{"compound": "clean TiN(100) surface", "system": "inhibitor layer of 1-hexyne (bound by BuCCH → C6H9* + ½ H2), supercell area of 1.78 nm²", "method": "optB88-vdW//r2SCAN+rVV10", "remark": "r2SCAN+rVV10 missed its lab check on layers' densities and losses; its electronic state is in doubt", "reaction energy per added molecule from 0 to 0.6 per nm² [eV]": -0.74, "reaction energy per added molecule from 0.6 to 1.1 per nm² [eV]": -0.89, "reaction energy per added molecule from 1.1 to 1.7 per nm² [eV]": -0.90, "reaction energy per added molecule from 1.7 to 2.2 per nm² [eV]": -1.01, "reaction energy per added molecule from 2.2 to 3.4 per nm² [eV]": -0.98, "reaction energy per added molecule from 3.4 to 3.9 per nm² [eV]": -0.50}
{"compound": "gaseous AlEtCl⁺", "system": "singlet, cation of: chloro(ethyl)aluminium", "method": "ωB97X-D3(BJ)", "distance between the central Al atom and a coordinating C atom [Å]": 1.920, "aluminum–chlorine distance [Å]": 2.011, "C–Al–Cl valence angle [deg]": 178}
{"compound": "an N dangling bond (backed by two Si) near the interface of Si3N4 on the polar faces of Al0.25Ga0.75N", "system": "2.4 Å into the amorphous Si3N4 from interface 2, the N face, (000-1), of Al0.25Ga0.75N against Si3N4, total charge 0, reaction: N• + H2 → N-H + H", "method": "RPBE", "remark": "one path at one site in one model; an end point may not be fully relaxed; not checked against measurements", "Ea,fwd [eV]": 0.88}
{"compound": "zinc-blende Si0.5Ge0.5", "system": "C_i center, an ordered alloy, charge +1, C2v symmetry, local vibrational mode: the 2nd highest of 4, mainly a stretch of Ge-C", "method": "PBEsol at r2SCAN's lattice", "harmonic frequency calculated in the 64-atom host supercell with one k-point [cm^-1]": 685}
{"compound": "non-crystalline In-Ga oxide of metal composition In:Ga = 2:1", "system": "O atom (bonded to 1 In and 2 Ga; to 2 In and 2 Ga without the defect; 3.09 Å from the defect) at interstitial H (charge +1; as a hydroxyl; nearest metals Ga at 2.5 Å, Ga at 2.6 Å, Ga at 2.6 Å, In at 2.8 Å and In at 2.9 Å)", "method": "LAK on r2SCAN geometries", "remark": "such values missed their lab check; a learned potential made the glass; the sign means little, as η is near 1", "nuclear quadrupole coupling constant C_Q of ¹⁷O [MHz]": 3.15}
{"compound": "GaN(0001) with co-adsorbed H on surrounding sites", "system": "reaction NH2* + H* → NH3(g) (recombinative desorption) at two neighbouring top atoms (In-NH2 and Ga-H), fractional H surface coverage 0.75, slab supercell with 1.05 nm² surface area per side", "method": "transition-state theory on rev-vdW-DF2//r2SCAN+rVV10", "remark": "r2SCAN+rVV10 missed its lab check on barriers; the products lie above the transition state; the surface rearranged as it relaxed", "decadic logarithm of the kinetic constant for passing over the barrier, k in s⁻¹, at 700 °C": 4.8, "decadic logarithm of the kinetic constant for passing over the barrier, k in s⁻¹, at 900 °C": 6.4, "decadic logarithm of the kinetic constant for passing over the barrier, k in s⁻¹, at 1100 °C": 7.6}
{"compound": "gas-phase dissociative electron attachment e⁻ + Si(iPr)Cl3 → SiCl3⁻ + iPr", "method": "ωB97M-V//ωB97X-D3(BJ)", "remark": "not checked against measurements", "thermodynamic energy threshold E_thr at 0 K [eV]": 0.77}
{"compound": "Ti-doped layered hexagonal ZnO with charge-compensating cation vacancies (Ti on 2.08%, vacancies on 2.08% of cation sites), layers held flat", "system": "fully relaxed Zn46TiO48 supercell, one special quasi-random structure", "method": "r2SCAN+rVV10", "effective coordination number (ECN) of Zn": 4.4, "average bond length of Zn [Å]": 2.019, "effective coordination number (ECN) of Ti": 4.5, "average bond length of Ti [Å]": 1.890, "effective coordination number (ECN) of O": 4.3, "average bond length of O [Å]": 2.015}
{"compound": "Mn(OH)(H2O)5²⁺ (aq)", "system": "six-coordinate octahedral, quintet spin state", "method": "B3LYP-D4/C-PCM with no outer waters", "manganese–hydroxide bond length [Å]": 1.784, "shortest Mn–O(water) distance [Å]": 2.018, "longest Mn–water bond distance [Å]": 2.151}
{"compound": "gas-phase reaction AsMe3 + NH3 → AsMe2(NH2) + CH4", "method": "PBE0-D3(BJ)", "remark": "not checked against measurements; the barrier from the reactants' complex may be much higher", "one-step activation enthalpy at 298 K relative to the separated reactants [kJ mol⁻¹]": 242.9, "activation entropy at 298 K and 1 bar for a single step, relative to separated reactants [J/(mol K)]": -133}
{"compound": "cleavage of the Al(SiCl3)Cl–Cl bond in gas-phase Al(SiCl3)Cl2", "method": "B2GP-PLYP-D3(BJ)//ωB97X-D3(BJ)", "remark": "not checked against measurements", "D_0 [eV]": 4.87}
{"compound": "1-methoxy-2-methyl-2-propanol adsorbed on α-cristobalite SiO2(101) with 4.9 single silanols per nm²", "system": "molecular adsorbate, areal density 0.61 nm⁻²", "method": "ωB97M-V//r2SCAN+rVV10", "remark": "the same calculation in r2SCAN+rVV10 missed its lab check", "adsorption energy, defined as E(adsorbate/surface) − E(surface) − E(free adsorbate) [eV]": -1.08}
{"compound": "bare tungsten(110)", "system": "reaction Hf(OiPr)4 → Hf(OiPr)3* + OiPr* (Hf(OiPr)4 = tetraisopropoxohafnium), 1.48 nm² surface unit cell, gas-phase pressure of 10 Pa", "method": "transition-state theory on r2SCAN+rVV10", "remark": "this method missed its lab check on sticking probabilities; a lower path may exist; the product can fall back, so it assumes a further step that takes 1 s", "log10 of the site-normalised net rate (s⁻¹) at 150 °C, parallel reactions not considered": -1.4, "log10 of the site-normalised net rate (s⁻¹) at 250 °C, parallel reactions not considered": -1.0, "log10 of the site-normalised net rate (s⁻¹) at 350 °C, parallel reactions not considered": -0.8, "log10 of the site-normalised net rate (s⁻¹) at 450 °C, parallel reactions not considered": -0.7}
{"compound": "a-InGaZnO4", "system": "O atom (bonded to 3 In and 1 Zn; 3.38 Å from the defect) at an O vacancy (charge 0; the missing O was bonded to 1 In, 2 Ga and 1 Zn; nearest metals Ga at 1.5 Å, Ga at 1.7 Å, Zn at 2.2 Å, In at 2.4 Å and Ga at 3.5 Å)", "method": "LAK on r2SCAN geometries", "remark": "such values missed their lab check; a learned potential made the glass", "nuclear quadrupole coupling constant C_Q of ¹⁷O [MHz]": 2.61}
{"compound": "Ru-doped Cu(110) (one substitutional dopant, site 2.5 Å below the surface)", "method": "BEEF-vdW on rescaled rev-vdW-DF2 geometries", "remark": "the same calculation in rev-vdW-DF2 missed its lab check on pure metals", "ΔE_sub (Ru from Ru(s), Cu to Cu(s)) [eV]": 1.06, "impurity segregation energy, E(this site) − E(same site type 3.7 Å deep) [eV]": 0.20}
{"compound": "the reaction Mo((CH3)3CN)* + O* → Mo(CH3C(CH2)(CH3)N)* + OH* on Mo(111)", "method": "harmonic transition-state theory on r2SCAN+rVV10//rev-vdW-DF2", "remark": "the same calculation in rev-vdW-DF2 missed its lab check on barriers", "base-10 logarithm of the per-site forward rate constant in s⁻¹ at 200 °C and unit coverages": 1.7, "base-10 logarithm of the per-site forward rate constant in s⁻¹ at 300 °C and unit coverages": 3.6, "base-10 logarithm of the per-site forward rate constant in s⁻¹ at 400 °C and unit coverages": 4.9, "log10 of the backward rate constant in site⁻¹ s⁻¹ at 300 °C and unit coverages": 7.3}
{"compound": "isolated neutral Mg–Os atom pair", "system": "lowest state found, a positive value means Os is the positive end of the dipole", "method": "scalar-relativistic r2SCAN", "dipole at 1.2 Å internuclear separation [D]": -1.79, "dipole at 1.3 Å internuclear separation [D]": -1.68, "dipole at 1.4 Å internuclear separation [D]": -0.26, "dipole at 1.5 Å internuclear separation [D]": -1.86, "dipole at 1.6 Å internuclear separation [D]": -2.01, "dipole at 1.8 Å internuclear separation [D]": -2.21}
{"compound": "CH2OH* dissociation to CH2* + OH* on CoSi2(111)-Si", "method": "r2SCAN+rVV10//rev-vdW-DF2", "remark": "the same calculation in rev-vdW-DF2 missed its lab check", "energy barrier for the surface reaction from the adsorbed initial state [eV]": 0.22}
{"compound": "H-terminated Si(100)-(2×1) (one H per dimer atom)", "system": "ordered monolayer of the alkyne C10H18 (Si-H* + R-C≡CH → Si-CH=CHR*, R = octyl), molecular coverage 3.38 nm⁻², 2 per periodic cell", "method": "r2SCAN+rVV10 on rev-vdW-DF2 geometries", "remark": "not checked against measurements", "ΔE_rxn per molecule (vs uncoated surface + gas, negative if favourable) [eV]": -2.70}
{"compound": "amorphous Al2O3 with 7.2 OH/nm²", "system": "reaction Ru(tmm)(CO)3 → Ru(tmm)(CO)2* + CO (Ru(tmm)(CO)3 = tricarbonyl(trimethylenemethane)ruthenium) at a full inhibitor layer of butylphosphonic acid (bound by BuPO3H2 + OH* → PC4H10O3* + H2O; 5.4 per nm²), less one molecule per cell,, 1.11 nm² surface unit cell, gas-phase pressure of 10 Pa", "method": "transition-state theory on ωB97M-V//r2SCAN+rVV10", "remark": "not checked against measurements; a structure isn't fully relaxed; from a constrained structure, not a true saddle; one patch of a glass that a learned potential made; other bonds change too; the reference layer relaxed to a lower form; the slab has a lower form; with estimated vibrations", "log10(k/s⁻¹) from the adsorbed state at 250 °C": -47.2}
{"compound": "amorphous Ga2O3", "system": "O atom (bonded to 4 Ga; 2.52 Å from the defect) at interstitial H (charge -1; as a hydroxyl; nearest metals Ga at 2.4 Å, Ga at 2.6 Å, Ga at 2.7 Å, Ga at 2.8 Å and Ga at 2.9 Å)", "method": "LAK on r2SCAN geometries", "remark": "such values missed their lab check; a learned potential made the glass; metals trap two of the electrons, and in HSE06 such forms are almost never as stable as charge +1; includes a lasting rearrangement of the glass", "nuclear quadrupole coupling constant C_Q of ¹⁷O [MHz]": -2.17}
{"compound": "the aqueous cleavage of the Si-Si bond of Si(SiH3)(OH)2-SiH3 (a cluster model of silicon) by H2F3⁻", "system": "3 further explicit waters, etchant at 1 mol/L, associative path", "method": "LC-ωPBE-D3(BJ)/SMD//B3LYP-D4", "remark": "this method missed its lab check; the change with temperature is unreliable", "log10 k (Eyring, per bond, k in s⁻¹, 80 °C, 1 M etchant)": 0.6}
{"compound": "reaction Ru(chd)(CO)2* → Ru(chd)(CO)* + CO* on Ru(0001)", "system": "chd: 1,3-cyclohexadiene", "method": "harmonic transition-state theory on optB88-vdW//rev-vdW-DF2", "remark": "the same calculation in rev-vdW-DF2 missed its lab check on barriers", "base-10 logarithm of the forward reaction rate constant in s⁻¹ at 200 °C": 11.0, "base-10 logarithm of the forward reaction rate constant in s⁻¹ at 300 °C": 11.4, "base-10 logarithm of the forward reaction rate constant in s⁻¹ at 400 °C": 11.7, "log10 of the backward rate constant in site⁻¹ s⁻¹ at 300 °C and unit coverages": 9.7}
{"compound": "beta-Si3N4", "space_group": "P63/m", "system": "B migration by the interstitial mechanism, path: the lowest for long-range travel along one line, charge +1", "method": "r²SCAN", "remark": "not checked against measurements", "lowest principal component of the activation elastic dipole tensor, transition state minus the orientation average of the ground state (positive if the crystal expands) [eV]": 2.3, "middle principal value of the elastic dipole difference between the transition state and the orientational average of the ground state, positive for expansion [eV]": 4.8, "largest principal value of the saddle-point elastic dipole tensor relative to the orientationally averaged ground-state dipole tensor (positive for lattice expansion) [eV]": 23.5}
{"compound": "MgO", "system": "P_O center, total magnetization (μB): 1 for q = +2, 2 for q = +1", "method": "DD-r2SCAN", "remark": "one charge is never the lowest (negative U); a lower electronic state was found; one vibration describes it poorly; other motions may carry the capture; such barriers missed their lab check, and real ones can be far lower", "Marcus barrier height for hole trapping at the defect with charge +1 [eV]": 0.00}
{"compound": "gaseous dichloro(methyl)aluminium (AlMeCl2)", "system": "Al atom (bonded to C and 2 Cl), gas phase, single molecule", "method": "PBEsol ΔSCF on r2SCAN+rVV10 geometries", "remark": "its lab check passed, but lacked some of these elements; its calibration, in a metal, may not carry over", "Al 2p3/2 binding energy (referenced to the vacuum level, calibrated to one measured line) [eV]": 81.39}
{"compound": "CsK2", "space_group": "P63/mmc", "system": "r2SCAN structure", "method": "r2SCAN + SOC", "⟨vF⟩ [×10⁵ m/s]": 5.73}
{"compound": "otherwise H-saturated Ge(110) surface", "system": "band of the symmetric C-H stretch of CH3 bonded to Si (one mode per cell) at the reacting site after the step SiH3CH3(g) → SiH2CH3* + H* (at two bonded surface atoms (bare Ge and bare Ge)), simulation cell of 1.4 nm²", "method": "rev-vdW-DF2", "remark": "the product may have lower forms", "mean internuclear distance r of the bonds taking part in the stretch [Å]": 1.102}
{"compound": "Al(110) slab, initially bare, with N surface coverage of 1.1 atoms per square nanometre", "system": "reaction 1/2 N2(g) → N(surface), cell area 0.90 nm²", "method": "r2SCAN+rVV10", "remark": "this method missed its lab check", "mean energy change of the reaction on going from zero to this coverage [eV]": -1.38}
{"compound": "water-induced Si–C bond rupture in a low-κ organosilicate modeled as a SiF3-CH3 cluster in aqueous solution", "system": "extra explicit H2O: 2, medium: pure water, path: associative, not the lowest found", "method": "LC-ωPBE-D3(BJ)/SMD//B3LYP-D4", "remark": "this method missed its lab check", "Gibbs free energy of activation ΔG‡ at 25 °C for the greatest climb from the reactants or any previously reached minimum [kJ mol⁻¹]": 159.6}
{"compound": "GaN", "system": "H_i-Mn_Ga associate, charge +1, Cs symmetry, local vibrational mode: the 3rd highest of 4", "method": "r²SCAN", "remark": "may lie within the host's longitudinal optical band", "proportion of the vibrational mode's kinetic energy localised on the hydrogen of the defect": 0.27, "squared amplitude of the normalised mass-weighted eigenvector on one N atom at a distance of 1.02 Å from the defect H": 0.18, "fractional contribution of a nearby nitrogen atom to the kinetic energy of the mode (greater of 2 such contributions)": 0.14, "modal KE fraction (nearby N, lower value of 2)": 0.11, "squared amplitude of the normalized mass-weighted eigenvector on a Mn atom 1.92 Å from the defect H": 0.05, "angle of the mode eigenvector to the crystallographic c axis at the defect's hydrogen atom [deg]": 87}
{"compound": "bare Nb(110)", "system": "etch step CCl4(g) → CCl (on 4 Nb) + 3 Cl (each on 3 Nb) (CCl4 breaking its C-Cl bond), 1.23 nm² cell", "method": "RPBE//r2SCAN+rVV10", "remark": "not checked against measurements", "ΔE_rxn (separated reactants → product) [eV]": -8.82}